PBEsol gives HgTe (F-43m) (-1.5% biaxial strain in the (001) plane) an energy relative to the unstrained cell of 2.025 meV/atom and a mean in-plane stress, positive in tension of -0.593 GPa. SCAN predicts that magnesium yttrium nitride (MgY3N) (Pm-3m) (+3% biaxial strain parallel to (001)) has an energy relative to the unstrained cell of 13.36 meV/atom and a mean in-plane stress, positive in tension of 3.114 GPa. r²SCAN+D4 gives cesium calcium phosphide (CsCaP) (P4/nmm) (+0.5% biaxial strain parallel to (001)) an energy relative to the unstrained cell of 0.252 meV/atom and a mean in-plane stress, positive in tension of 0.233 GPa. PBEsol gives AgAlO2 (Pna21) (+1.5% uniaxial strain along [001]) an energy relative to the unstrained cell of 1.111 meV/atom and a uniaxial stress, positive in tension of 1.938 GPa. r²SCAN+rVV10 gives W4SeTe7 (Cm) (uniaxial strain ∥ [001]: +0.8%) an energy relative to the unstrained cell of 0.681 meV/atom and a uniaxial stress, positive in tension of 1.079 GPa. PBEsol predicts that Li2GeSe3 (Imm2) (+2% biaxial strain parallel to (001)) has an energy relative to the unstrained cell of 2.343 meV/atom and a mean in-plane stress, positive in tension of 0.795 GPa. HSE12 gives Ag3SbO4 (P-43n) (-1% uniaxial strain along [110]) an energy relative to the unstrained cell of 0.150 meV/atom and a uniaxial stress, positive in tension of -0.300 GPa. r²SCAN+rVV10 gives Pb5S4Te (R-3m) (+2% biaxial strain parallel to (11-20)) an energy relative to the unstrained cell of 6.817 meV/atom and a mean in-plane stress, positive in tension of 1.920 GPa. WC gives lithium nitride (Li3N) (Pm-3m) (uniaxial strain ∥ [001]: +2%) an energy relative to the unstrained cell of 1.911 meV/atom and a uniaxial stress, positive in tension of 2.041 GPa. r2SCAN predicts that Ge3Si (R3m) (-1% biaxial strain parallel to (0001)) has an energy relative to the unstrained cell of 2.963 meV/atom and a mean in-plane stress, positive in tension of -2.028 GPa. r2SCAN gives Ga2Se3 (I41md) (-1.2% biaxial strain in the (001) plane) an energy relative to the unstrained cell of 2.051 meV/atom and a mean in-plane stress, positive in tension of -0.995 GPa. PBEsol gives In2Ga2PAs3 (R3m) (+3% biaxial strain parallel to (10-10)) an energy relative to the unstrained cell of 16.24 meV/atom and a mean in-plane stress, positive in tension of 3.409 GPa. r²SCAN+D4 predicts that InGa2AlAs4 (Amm2) (-3% uniaxial strain along [100]) has an energy relative to the unstrained cell of 7.675 meV/atom and a uniaxial stress, positive in tension of -3.487 GPa. r2SCAN gives MgTlBiCl6 (P312) (-2.4% biaxial strain in the (11-20) plane) an energy relative to the unstrained cell of 2.167 meV/atom and a mean in-plane stress, positive in tension of -0.458 GPa. PET-OMat-S+D3(BJ) (machine-learned potential) gives 2H-WSe2 (+0.75% biaxial strain parallel to (0001)) an energy relative to the unstrained cell of 1.537 meV/atom and a mean in-plane stress, positive in tension of 1.619 GPa. LDA gives cubic perovskite KMgF3 (under +1.12% shear between [001] and [110]) an energy relative to the unstrained cell of 0.278 meV/atom and a shear stress of 0.549 GPa. optB88-vdW gives YLu2F3Br6 (C2/m) (uniaxial strain ∥ [001]: +0.5%) an energy relative to the unstrained cell of 0.076 meV/atom and a uniaxial stress, positive in tension of 0.179 GPa. r2SCAN predicts that zinc mercury telluride (ZnHgTe2) (P3m1) (-3% biaxial strain parallel to (11-20)) has an energy relative to the unstrained cell of 13.03 meV/atom and a mean in-plane stress, positive in tension of -2.058 GPa. rVV10 gives gamma-GeTe (Pnma) (+2% biaxial strain in the (001) plane) an energy relative to the unstrained cell of 4.778 meV/atom and a mean in-plane stress, positive in tension of 1.218 GPa. r2SCAN gives B3P2Sb (Imm2) (uniaxial strain ∥ [100]: +1.2%) an energy relative to the unstrained cell of 1.866 meV/atom and a uniaxial stress, positive in tension of 3.738 GPa. PET-OMat-S (machine-learned potential) gives tungsten arsenide (WAs2) (C2/m) (+2.4% biaxial strain in (010), no Poisson relaxation) an energy relative to the unstrained cell of 20.47 meV/atom and a mean in-plane stress, positive in tension of 7.362 GPa. SevenNet-l3i5 (machine-learned potential) predicts that Sb3Se2 (R-3m) (-3.6% biaxial strain parallel to (0001)) has an energy relative to the unstrained cell of 14.75 meV/atom and a mean in-plane stress, positive in tension of -2.317 GPa. PET-OMat-S (machine-learned potential) predicts that Ba4Pt2ZnCuSb4 (Imm2) (uniaxial strain ∥ [001]: -1%) has an energy relative to the unstrained cell of 0.604 meV/atom and a uniaxial stress, positive in tension of -0.585 GPa. MACE-MPA-0 (machine-learned potential) gives Ga3AlN3P (R3m) (-1% biaxial strain in the (0001) plane) an energy relative to the unstrained cell of 2.038 meV/atom and a mean in-plane stress, positive in tension of -2.442 GPa. WC predicts that the Ru-Ga compound RuGa2 (Fddd) (+2.25% biaxial strain in (001), no Poisson relaxation) has an energy relative to the unstrained cell of 15.26 meV/atom and a mean in-plane stress, positive in tension of 7.275 GPa. r2SCAN gives TiGeO4 (I-4m2) (-1% biaxial strain in the (001) plane) an energy relative to the unstrained cell of 2.195 meV/atom and a mean in-plane stress, positive in tension of -3.327 GPa. r²SCAN+SOC gives strontium scandium indium oxide (Sr2Sc3InO8) (Cm) (+2.25% biaxial strain parallel to (100)) an energy relative to the unstrained cell of 10.61 meV/atom and a mean in-plane stress, positive in tension of 5.741 GPa. PET-OMat-S (machine-learned potential) gives NaCl-type ScS (under uniaxial strain of +3.6% in the [110] direction, other dimensions fixed) an energy relative to the unstrained cell of 10.12 meV/atom and a uniaxial stress, positive in tension of 4.946 GPa. PET-OMat-S+D3(BJ) (machine-learned potential) predicts that Sc3InN4 (Pmmm) (+2.4% biaxial strain in the (010) plane, other dimensions held) has an energy relative to the unstrained cell of 18.32 meV/atom and a mean in-plane stress, positive in tension of 9.807 GPa. PET-MAD-S 1.6 (machine-learned potential) gives TiSi2C3 (P6_3mc) (under uniaxial strain of +3% in the [0001] direction, other dimensions fixed) an energy relative to the unstrained cell of 12.59 meV/atom and a uniaxial stress, positive in tension of 11.87 GPa. PBEsol gives MgZnPb2As4 (I-4) (+2.4% uniaxial strain along [100], other dimensions held) an energy relative to the unstrained cell of 3.135 meV/atom and a uniaxial stress, positive in tension of 1.511 GPa. MACE-MPA-0 (machine-learned potential) predicts that ε-Au3In (+1.5% biaxial strain parallel to (001)) has an energy relative to the unstrained cell of 1.705 meV/atom and a mean in-plane stress, positive in tension of 0.935 GPa.